Computed values

## the reaction Mo(C6H6)2* → Mo(C6H6)* + C6H6* on Mo(110) precovered with 11.4 O per nm², 1.75 nm² cell
rev-vdW-DF2 results
remark: this method missed its lab check on clean surfaces' barriers; the layer has a lower arrangement that the search missed; the path may rise further; only an estimate, as no saddle converged
energy of the transition state relative to the gas-phase reactant: -1.17 eV

## reaction Ir(cod)(Cp)* → Ir(cod)* + (Cp)* on Ir(111) precovered with 7.4 O per nm², 1.61 nm² cell, cod: 1,5-cyclooctadiene
optB88-vdW//rev-vdW-DF2 results
remark: the same calculation in rev-vdW-DF2 missed its lab check on clean surfaces' barriers; any barrier to entering the layer is left out; DFT didn't follow the whole path
energy of the transition state relative to the gas-phase reactant: -0.08 eV